Compound, Case, Functional, Remark, Result
amorphous In-Ga oxide (In:Ga = 1:2), "Ga atom (neighbours O at 1.80, 1.85 and 1.90 Å; H at 1.66 Å; nearest metal Ga at 3.07 Å; 1.66 Å from the defect) at an O vacancy holding one H (charge +1; as H on metal; the missing O was bonded to 1 In and 2 Ga; nearest metals Ga at 1.7 Å, In at 2.2 Å, Ga at 2.4 Å, In at 3.2 Å and Ga at 3.6 Å)", r²SCAN, "not checked against measurements; a learned potential made the glass; without the cell's charged background, about 0.2 eV higher per unit of positive charge; with the core hole its sign may differ", "Ga 1s BE shift (initial state only) vs. mean Ga BE of the defect-free film 0.60 eV; Ga 1s binding energy shift in the initial-state approximation, relative to the same atom without the defect 0.70 eV"
bixbyite In2O3, "rhodium atom occupying an indium lattice site, charge +2, spin 1, on the In site with 6 O at a mean 2.18 Å, about Ci symmetry", HSE, -, net spin magnetization summed over all In sites 0.02 electrons; net spin magnetization summed over all O sites 0.79 electrons; net spin magnetization summed over all Rh sites 1.19 electrons
Mo((CH3)3CN)2Cl2* → Mo((CH3)3CN)2Cl* + Cl* on Mo(110) with 11.4 O nm⁻² preadsorbed, 1.75 nm² cell, r2SCAN+rVV10//rev-vdW-DF2, "the same calculation in rev-vdW-DF2 missed its lab check on clean surfaces' barriers; the layer has a lower arrangement that the search missed; the barrier may be too high, as the path starts above the reactants' lowest state; the layer rearranges into a higher form than its reference, and a lower one may exist", "E_a,app (from the gas-phase reactant) -1.65 eV"
"CH4 adsorbed on bare Ge(111), with adatoms and rest atoms (2×2)", "coverage 0.60 per nm², intact", HSE06-D3//r2SCAN+rVV10, the same calculation in r2SCAN+rVV10 missed its lab check, "electronic adsorption energy ΔE_ads, exothermic negative -0.22 eV"
the reaction Si(CH3)2(N(C(CH3)(NCH(CH3)2))(CH(CH3)2))* → Si(CH3)(N(C(CH3)(NCH(CH3)2))(CH(CH3)2))* + CH3* on Co(0001), -, harmonic transition-state theory on optB88-vdW//rev-vdW-DF2, the same calculation in rev-vdW-DF2 missed its lab check on barriers, "log10 k_f(200 °C) in s⁻¹ 3.1; log10 k_f(300 °C) in s⁻¹ 4.7; log10 k_f(400 °C) in s⁻¹ 5.8; log10(k_rev/s⁻¹) at 300 °C, per site at unit coverages 2.7"
Si(100)-(2×1) surface made up of H–Si–Si–NH2 dimers with all NH2 groups on one side of the row, "band of the wag of NH2 bonded to Si (4 modes per cell) at the reacting site before the step N-H* + MoO2Cl2 → N-MoO2Cl* + HCl, 1.2 nm² cell", GGA-PBEsol, "not checked against measurements; rough, from few k-points", per-cell infrared absorption intensity summed over x and y in the surface plane 890 km/mol
isolated Cr adatom at the B-type step (triangular microfacet) on Pd(111), -, transition-state theory on RPBE with PBEsol's prefactor, "the same calculation in r2SCAN+rVV10 missed its lab check on barriers; the adatom is metastable, as it's lower once it enters or rearranges the surface; the slab's magnetism may be an artefact; the prefactor is assumed, and may be tenfold off; only a scale, as the barrier is under 3 kT", rate constant k(400 °C) per path for descent of the step by the exchange mechanism 2e+11 s⁻¹
the aqueous cleavage of the Ge-Ge bond of Ge(OH)3-GeH3 (a cluster model of germanium) by water (helped by H3PO4), "3 further explicit waters, etchant at 1 mol/L, associative path", r2SCAN-D4/SMD//B3LYP-D4, this method missed its lab check; the change with temperature is unreliable; ωB97M-V's barriers for Ge and SiGe are far above those from measured etch rates, lg(k/s⁻¹) per bond from Eyring theory at 80 °C and c(etchant) = 1 mol/L -11.0; lg(k/s⁻¹) per bond from Eyring theory at 160 °C and c(etchant) = 1 mol/L -8.5
polar orthorhombic (Pca21) HfO2 with La on 6.25% of the cation sites and compensating vacancies on 1.56% of the O sites, "(001) film at -2% biaxial strain, one quasi-random Hf30La2O63 cell, uniform polarization reversal through the tetragonal structure", HSE06 on r2SCAN+rVV10 geometries, not checked against measurements; the tetragonal structure is distorted, "transition-state energy for polarization switching, relative to the initial polar state 69.3 meV per formula unit"
polar orthorhombic (Pca21) HfO2 with Nd on 6.25% of the cation sites and compensating vacancies on 1.56% of the O sites, "clamped to the polar phase's (001) plane at -2% biaxial strain, in its own lowest orientation, one quasi-random Hf30Nd2O63 cell", r²SCAN, not checked against measurements, total energy difference with respect to the Pca2_1 ferroelectric film -22.5 meV per formula unit
single Ru adatom on the Cu(111) surface whose outermost layer is one-quarter Cr, -, transition-state theory on r2SCAN+rVV10 with PBEsol's prefactor, "not checked against measurements; the search for paths was incomplete; the program warned about an electronic state; functionals disagree on its spin; the added element's arrangement is assumed; only a scale, as the barrier is under 3 kT", per-path rate constant for hopping in the lowest-barrier direction at 25 °C 1.9e+11 s⁻¹; per-path rate constant for hopping in the lowest-barrier direction at 100 °C 3e+11 s⁻¹; per-path rate constant for hopping in the lowest-barrier direction at 250 °C 4.9e+11 s⁻¹; per-path rate constant for hopping in the lowest-barrier direction at 400 °C 6.5e+11 s⁻¹
InSb(110) clean surface, "reaction Si2H6(g) → SiH3* + SiH3* (dissociative adsorption; SiH3 goes to the In atom and SiH3 to the Sb atom) at two bonded surface atoms (bare In and bare Sb), 1.80 nm² cell", transition-state theory on HSE06-D3(BJ)//r2SCAN+rVV10, r2SCAN+rVV10 missed its lab check on barriers, "decadic logarithm of the rate per available site in 1/s, from the gas phase over the barrier, at 1 Torr and 300 °C -6.0; decadic logarithm of the rate per available site in 1/s, from the gas phase over the barrier, at 1 Torr and 400 °C -4.7; decadic logarithm of the rate per available site in 1/s, from the gas phase over the barrier, at 1 Torr and 500 °C -3.8; log10 of the surface reaction rate constant in s⁻¹, starting from the adsorbed state, at 300 °C -1.6; log10 of the surface reaction rate constant in s⁻¹, starting from the adsorbed state, at 400 °C 0.5; log10 of the surface reaction rate constant in s⁻¹, starting from the adsorbed state, at 500 °C 2.1"